At the TASK level, Si_Al near the a-Al2O3/a-SiO2 interface (at a depth of 1.7 Å in amorphous Al2O3 from interface 2, 4-fold coordinated by O) (remark: one site in one model; a metastable level in HSE06; includes a wider rearrangement of the stack; not converged with the cell's size; an unsure charge correction; the same calculation in HSE06 missed its lab check) shows a transition level above valence band of amorphous Al2O3 (0/-1) of 2.70 eV.
According to DFT-HSE06, interstitial O near the Al2O3/GaN(0001) interface (depth 3.8 Å in a-Al2O3 from interface 1 (Ga-face GaN (0001) against Al2O3), coordinated by 2 Al and 1 O at q = 0, by 3 Al at q = -2) (remark: one site in one model; a metastable level; this method missed its lab check) has a transition level above valence band of amorphous Al2O3 (-1/-2) of 1.70 eV and a transition level below conduction band of amorphous Al2O3 (-1/-2) of 3.73 eV.
According to DFT-HSE06, an N vacancy near the interface of amorphous Al2O3 on amorphous Si3N4 (1.8 Å into the amorphous Si3N4 from interface 2, at a site bonded to 3 Si) (remark: one site in one model; this method missed its lab check) has a transition level above valence band of amorphous Al2O3 (0/-1) of 5.06 eV and a transition level below conduction band of amorphous Al2O3 (0/-1) of 0.38 eV.
At the DFT-HSE06 level, nitrogen vacancy near the interface of (0001)-oriented Al0.25Ga0.75N with Al2O3 (3.5 Å deep in Al0.25Ga0.75N from interface 2, the N-polar (000-1) face of Al0.25Ga0.75N in contact with Al2O3, 4-fold Ga coordinated) (remark: one site in one model; a metastable level; this method missed its lab check) shows a transition level above valence band of amorphous Al2O3 (+1/0) of 4.40 eV, a transition level below conduction band of amorphous Al2O3 (+1/0) of 1.04 eV, a transition level above valence band of Al0.25Ga0.75N (0/-1) of 3.32 eV, a transition level below conduction band of Al0.25Ga0.75N (0/-1) of 0.40 eV, a transition level above valence band of amorphous Al2O3 (0/-1) of 4.36 eV and a transition level below conduction band of amorphous Al2O3 (0/-1) of 1.08 eV.